Calculated properties

Compound  System  Functional  Remark  Result
fluorinated α-Al2O3(0001) with 15.3×10¹⁴ F/cm²  ligand transfer F* + AlCl(CH3)2 → Cl* + AlF(CH3)2, which hands Cl to a top Al atom (originally bonded to 3 O and 3 F; already with 2 Cl in place of as many F), 1.37 nm² cell  rev-vdW-DF2//r2SCAN+rVV10  not checked against measurements; a surface atom is also pulled from its site  reaction energy before product desorption, relative to the separated reactants -0.10 eV
a-Si3N4 with 4.3 NH2/nm² and 4.3 NH/nm²  reaction N-H* + PH2(tBu) → N-PH2* + isobutane (PH2(tBu) = (tert-butyl)phosphine), 1.16 nm² cell  HSE06-D3(BJ)//r2SCAN+rVV10  not checked against measurements; its edge-sharing tetrahedra may be unusually reactive; one patch of a glass that a learned potential made; the slab has a lower form  ΔE, separated reactants → adsorbed products -0.67 eV; energy of the separated products relative to the separated reactants -0.29 eV; E(separated products) − E(separated reactants), with the surface annealed -0.43 eV; energy cost of desorbing the volatile by-product 0.38 eV
loss of one F atom from adsorbed AlHF to the Mo(110) surface, leaving AlH* and F*  -  RPBE//rev-vdW-DF2  this method puts whole depositions too far uphill  reaction energy at infinite separation of the adsorbed species 1.00 eV
amorphous SiO2 with 4.1 OH per nm²  reaction O-H* + O-SiH(NMe2)2* → (O)2SiH(NMe2)* + HNMe2 (later ligand exchange; following O-H* + SiH(NMe2)3 → O-SiH(NMe2)2* + HNMe2; the grafted Si is bonded to one O of the surface), 1.45 nm² cell  rev-vdW-DF2//r2SCAN+rVV10  not checked against measurements; one patch of a glass that a learned potential made  reaction energy ΔEr to the isolated products 0.31 eV; pre-desorption reaction energy (to adsorbed products) -0.06 eV; energy needed to release the adsorbed product into the gas phase 0.37 eV